Simulation summary

Q: What does HSE06 give for a substitutional Co impurity at the Hf site in monoclinic HfO<sub>2</sub> (space group #14) (charge 0, spin 5/2, about C1 symmetry, nucleus: O with 1 Co at 1.85 Å and 2 Hf at 2.09 to 2.16 Å, 1.85 Å from the atom with the most spin) (remark: a lower, rearranged state exists)?
A: The principal ¹⁷O hyperfine value (smallest in size) is -10.6 MHz, the principal ¹⁷O hyperfine value (middle in size) is -20.6 MHz, the principal ¹⁷O hyperfine value (largest in size) is -22.4 MHz and the core-polarization part of the isotropic ¹⁷O hyperfine coupling is 8.66 MHz.

Task: estimate the HSE06 result for a vacancy–P defect pair (V<sub>O</sub>–P<sub>Si</sub>) in alpha-quartz SiO<sub>2</sub> (space group #154) (charge 0, spin 1/2, about C1 symmetry, nucleus: O with 1 P at 1.60 Å and 1 Si at 1.63 Å, 3.43 Å from the atom with the most spin).
Answer: principal ¹⁷O hyperfine value (smallest in size) -3.47 MHz, principal ¹⁷O hyperfine value (middle in size) 6.29 MHz, principal ¹⁷O hyperfine value (largest in size) 8.04 MHz and core-polarization part of the isotropic ¹⁷O hyperfine coupling 1.83 MHz

Q: What does HSE06 give for a substitutional C impurity at the O site in Hf1 O4 Zr1 (space group #7) (polar orthorhombic phase, Hf and Zr in alternate (001) planes, charge +1, spin 1/2, on the O site with 2 Hf and 2 Zr at a mean 2.19 Å, about C1 symmetry, nucleus: O with 2 Zr at 2.04 to 2.18 Å and 1 Hf at 2.10 Å, 2.72 Å from the atom with the most spin) (remark: this charge is never the stable one)?
A: The principal ¹⁷O hyperfine value (smallest in size) is -5.38 MHz, the principal ¹⁷O hyperfine value (middle in size) is -5.48 MHz, the principal ¹⁷O hyperfine value (largest in size) is -20.4 MHz and the core-polarization part of the isotropic ¹⁷O hyperfine coupling is 3.80 MHz.

Q: What does HSE06 give for a vacancy–C defect pair (V<sub>Al</sub>–C<sub>Al</sub>) in sapphire (Al<sub>2</sub>O<sub>3</sub>) (charge +1, spin 3/2, about C1 symmetry, nucleus: O with 4 Al at 1.86 to 2.04 Å, 6.26 Å from the atom with the most spin) (remark: a state with opposed spins is lower; the ground state is unsure)?
A: The principal ¹⁷O hyperfine value (smallest in size) is -1.46 MHz, the principal ¹⁷O hyperfine value (middle in size) is -1.48 MHz, the principal ¹⁷O hyperfine value (largest in size) is -25.4 MHz and the core-polarization part of the isotropic ¹⁷O hyperfine coupling is 6.52 MHz.

Task: estimate the HSE06 result for a vacancy–Zn defect pair (V<sub>In</sub>–Zn<sub>In</sub>) in bixbyite In<sub>2</sub>O<sub>3</sub> (space group #206) (charge -1, spin 1/2, on the In site with 6 O at a mean 2.18 Å and the In site with 6 O at a mean 2.19 Å, about C1 symmetry, nucleus: O with 1 O at 1.31 Å and 1 In at 2.35 Å, 1.31 Å from the atom with the most spin).
Answer: principal ¹⁷O hyperfine value (smallest in size) 27.4 MHz, principal ¹⁷O hyperfine value (middle in size) 32.8 MHz, principal ¹⁷O hyperfine value (largest in size) -191 MHz and core-polarization part of the isotropic ¹⁷O hyperfine coupling 61.0 MHz

Task: estimate the HSE06 result for a substitutional Mn impurity at the Ga site in Ga1 In1 O4 Zn1 (space group #10) (Ga and Zn ordered in rows, charge +1, spin 3/2, about Cs symmetry, nucleus: O with 1 Mn at 1.78 Å and 2 Zn at 2.04 Å, 1.78 Å from the atom with the most spin).
Answer: principal ¹⁷O hyperfine value (smallest in size) -10.2 MHz, principal ¹⁷O hyperfine value (middle in size) -12.5 MHz, principal ¹⁷O hyperfine value (largest in size) 16.0 MHz and core-polarization part of the isotropic ¹⁷O hyperfine coupling -1.26 MHz

Q: What does HSE06 give for a vacancy of Y in cubic Y2O3 (space group Ia-3) (charge +1, spin 1, on the Y site with 6 O at a mean 2.28 Å, about C1 symmetry, nucleus: O with 3 Y at 2.15 to 2.23 Å, 3.14 Å from the atom with the most spin) (remark: the state is in doubt)?
A: The principal ¹⁷O hyperfine value (smallest in size) is 0.61 MHz, the principal ¹⁷O hyperfine value (middle in size) is 1.03 MHz, the principal ¹⁷O hyperfine value (largest in size) is -11.4 MHz and the core-polarization part of the isotropic ¹⁷O hyperfine coupling is 3.57 MHz.

Task: estimate the HSE06 result for Fe on Ti's site in rutile TiO2 (space group P42/mnm) (charge +1, spin 3/2, about C2v symmetry, nucleus: O with 1 Fe at 1.85 Å and 2 Ti at 1.98 to 2.07 Å, 1.85 Å from the atom with the most spin, mean of 4 alike) (remark: this charge is never the stable one; the ground state is unsure).
Answer: principal ¹⁷O hyperfine value (smallest in size) 7.09 MHz, principal ¹⁷O hyperfine value (middle in size) -7.74 MHz, principal ¹⁷O hyperfine value (largest in size) -13.8 MHz and core-polarization part of the isotropic ¹⁷O hyperfine coupling 1.26 MHz

Task: estimate the HSE06 result for a substitutional Al impurity at the Si site in N2 O1 Si2 (space group #36) (charge 0, spin 1/2, about C1 symmetry, nucleus: O with 2 Si at 1.61 to 1.64 Å, 2.72 Å from the atom with the most spin).
Answer: principal ¹⁷O hyperfine value (smallest in size) 1.39 MHz, principal ¹⁷O hyperfine value (middle in size) 1.50 MHz, principal ¹⁷O hyperfine value (largest in size) -14.1 MHz and core-polarization part of the isotropic ¹⁷O hyperfine coupling 4.07 MHz

Task: estimate the HSE06 result for an O–Al defect pair (O<sub>i</sub>–Al<sub>Ga</sub>) in β-Ga<sub>2</sub>O<sub>3</sub> (space group #12) (charge -1, spin 1/2, on the Ga site with 6 O at a mean 2.00 Å, about C1 symmetry, nucleus: O with 3 Ga at 1.87 to 1.93 Å and 1 O at 2.13 Å, 2.13 Å from the atom with the most spin) (remark: this charge is never the stable one).
Answer: principal ¹⁷O hyperfine value (smallest in size) -20.4 MHz, principal ¹⁷O hyperfine value (middle in size) -20.8 MHz, principal ¹⁷O hyperfine value (largest in size) -109 MHz and core-polarization part of the isotropic ¹⁷O hyperfine coupling 24.7 MHz

Task: estimate the HSE06 result for Sn on Zr's site in monoclinic ZrO2 (space group P21/c) (charge +1, spin 1/2, about C1 symmetry, nucleus: O with 1 Sn at 2.03 Å and 2 Zr at 2.06 to 2.17 Å, 2.75 Å from the atom with the most spin).
Answer: principal ¹⁷O hyperfine value (smallest in size) 1.12 MHz, principal ¹⁷O hyperfine value (middle in size) 1.59 MHz, principal ¹⁷O hyperfine value (largest in size) -9.62 MHz and core-polarization part of the isotropic ¹⁷O hyperfine coupling 2.65 MHz

Q: What does HSE06 give for a substitutional Au impurity at the Zn site in O1 Zn1 (charge 0, spin 1/2, about Cs symmetry, nucleus: O with 4 Zn at 1.98 to 2.00 Å, 3.02 Å from the atom with the most spin)?
A: The principal ¹⁷O hyperfine value (smallest in size) is -15.4 MHz, the principal ¹⁷O hyperfine value (middle in size) is -15.5 MHz, the principal ¹⁷O hyperfine value (largest in size) is -31.4 MHz and the core-polarization part of the isotropic ¹⁷O hyperfine coupling is 4.20 MHz.

Task: estimate the HSE06 result for a silicon–oxygen divacancy (V<sub>Si</sub>–V<sub>O</sub>) in hafnon (HfSiO<sub>4</sub>) (charge -3, spin 1/2, about Cs symmetry, nucleus: O with 1 Si at 1.60 Å and 2 Hf at 2.11 to 2.25 Å, 5.74 Å from the atom with the most spin).
Answer: principal ¹⁷O hyperfine value (smallest in size) -12.8 MHz, principal ¹⁷O hyperfine value (middle in size) -12.9 MHz, principal ¹⁷O hyperfine value (largest in size) -15.8 MHz and core-polarization part of the isotropic ¹⁷O hyperfine coupling 0.46 MHz

Task: estimate the HSE06 result for a substitutional N impurity at the O site in rutile SnO<sub>2</sub> (space group #136) (charge +3, spin 1, about C1 symmetry, nucleus: O with 1 N at 1.27 Å and 2 Sn at 2.30 to 2.31 Å, 1.27 Å from the atom with the most spin) (remark: this charge is never the stable one).
Answer: principal ¹⁷O hyperfine value (smallest in size) 20.2 MHz, principal ¹⁷O hyperfine value (middle in size) -20.8 MHz, principal ¹⁷O hyperfine value (largest in size) -61.7 MHz and core-polarization part of the isotropic ¹⁷O hyperfine coupling 32.6 MHz

Q: What does HSE06 give for a substitutional N impurity at the O site in O4 Si1 Zr1 (space group #141) (charge 0, spin 1/2, about Cs symmetry, nucleus: O with 1 Si at 1.63 Å and 2 Zr at 2.13 to 2.29 Å, 2.83 Å from the atom with the most spin, mean of 2 alike)?
A: The principal ¹⁷O hyperfine value (smallest in size) is -4.00 MHz, the principal ¹⁷O hyperfine value (middle in size) is -4.13 MHz, the principal ¹⁷O hyperfine value (largest in size) is -15.3 MHz and the core-polarization part of the isotropic ¹⁷O hyperfine coupling is 2.81 MHz.